Computed values

With r²SCANh, we obtain for olivine-type Mg₂SiSe₄ a magnetic moment per atom of 0.00 Bohr magnetons per atom.
Calculations on Tl3AgO2F4 (Pmc21) with r2SCAN meta-GGA yield a magnetic moment per atom of 0.00 Bohr magnetons per atom.
With r2SCAN meta-GGA, we obtain for BaInSn (#194) a magnetic moment per atom of 0.00 Bohr magnetons per atom.
With r2SCAN meta-GGA, we obtain for Li₂CoOSe (#26) a magnetic moment per atom of 0.00 Bohr magnetons per atom.
Calculations on Mg₆SiSb₂Te (#65) with GGA-PBE yield a magnetic moment per atom of 0.00 Bohr magnetons per atom.
With HSE06 hybrid DFT, we obtain for Li₂FeGaO₄ (#121) a magnetic moment per atom of 0.00 Bohr magnetons per atom.
With r2SCAN meta-GGA, we obtain for MgCu2Be3 (P6/mmm) a magnetic moment per atom of 0.00 Bohr magnetons per atom.
Calculations on Cs₂MnF₆ (#225) with r²SCAN+U+rVV10 (remark: the magnetic order is undecided) yield a magnetic moment per atom of 0.33 Bohr magnetons per atom.
With r2SCAN meta-GGA, we obtain for RuO2F (C2/c) a magnetic moment per atom of 0.00 Bohr magnetons per atom.
Calculations on Hf₂NiAs₂ (#194) with r2SCAN meta-GGA yield a magnetic moment per atom of 0.00 Bohr magnetons per atom.
Calculations on PaGeO4 (I41/amd) with r2SCAN meta-GGA yield a magnetic moment per atom of 0.00 Bohr magnetons per atom.
Calculations on CuSi2N3 (Cmc21) with r²SCANh yield a magnetic moment per atom of 0.00 Bohr magnetons per atom.
Calculations on KAgS (#139) with GGA-PBE yield a magnetic moment per atom of 0.00 Bohr magnetons per atom.
Calculations on K₂MnSiO₅ (#4) with r²SCAN+U yield a magnetic moment per atom of 0.00 Bohr magnetons per atom.
Calculations on MnRhRuO₆ (#102) with r2SCAN meta-GGA yield a magnetic moment per atom of 0.22 Bohr magnetons per atom.
With r2SCAN meta-GGA, we obtain for YNiPtSi₂ (#129) a magnetic moment per atom of 0.00 Bohr magnetons per atom.
With r2SCAN meta-GGA, we obtain for ordered Cs₀.₅Rb₁.₅Se (#115) a magnetic moment per atom of 0.00 Bohr magnetons per atom.
With HSE06 hybrid DFT, we obtain for HfClF3 (C2/m) a magnetic moment per atom of 0.00 Bohr magnetons per atom.
Calculations on Co2InTeSe2 (I-4m2) with r2SCAN meta-GGA yield a magnetic moment per atom of 0.00 Bohr magnetons per atom.
With r2SCAN meta-GGA, we obtain for Cu2Mn2SiTe5 (C2) a magnetic moment per atom of 0.00 Bohr magnetons per atom.
Calculations on GdMnAu₂ (#166) with r2SCAN meta-GGA yield a magnetic moment per atom of 0.78 Bohr magnetons per atom.
With r2SCAN meta-GGA, we obtain for RbRuO₄ (#62) (remark: the magnetic order is undecided) a magnetic moment per atom of 0.00 Bohr magnetons per atom.
Calculations on NaCoN (Cmcm) with r2SCAN meta-GGA yield a magnetic moment per atom of 0.00 Bohr magnetons per atom.
With r2SCAN meta-GGA, we obtain for Rb2LiAlF6 (R-3m) a magnetic moment per atom of 0.00 Bohr magnetons per atom.
With r²SCANh, we obtain for LiNi₂O₄ spinel a magnetic moment per atom of 0.00 Bohr magnetons per atom.
Calculations on TiMnRh₄Al₂ (#123) with r²SCAN+rVV10 yield a magnetic moment per atom of 0.60 Bohr magnetons per atom.
With r²SCAN+rVV10, we obtain for Li₂SnSe₃ (#182) a magnetic moment per atom of 0.00 Bohr magnetons per atom.
With r²SCAN+rVV10, we obtain for BOF (P212121) a magnetic moment per atom of 0.00 Bohr magnetons per atom.
Calculations on Ba₅NiZn₂ (#69) with r2SCAN meta-GGA yield a magnetic moment per atom of 0.05 Bohr magnetons per atom.
With r2SCAN meta-GGA, we obtain for YIr₂Ga₃ (#65) a magnetic moment per atom of 0.00 Bohr magnetons per atom.
With r2SCAN meta-GGA, we obtain for Mn₂TaAl (#225) a magnetic moment per atom of 1.15 Bohr magnetons per atom.
With r2SCAN meta-GGA, we obtain for Cu₂MgTe₂ (#164) a magnetic moment per atom of 0.00 Bohr magnetons per atom.